| Formula | Symmetry | Method | Remark | ΔE_mix vs. P31m Cd6S5Se and P31m Cd6Te5Se [meV/atom] |
|---|---|---|---|---|
| Cd6Te4SSe | Cm | optB88-vdW | doubtful: it includes the strain energy of another functional's geometry | 5.330 |
| Cd6Te3S2Se | Cm | r2SCAN50 | doubtful: it includes the strain energy of another functional's geometry | 18.97 |